rhombohedral Li4Ge4As3P (space group R3m, #160) by PET-OMat-S (machine-learned potential) (remark: doubtful: the cell and its end members may not have kept one structure) → mixing energy relative to LiGeP and LiGeAs in the R3m structure 2.911 meV/atom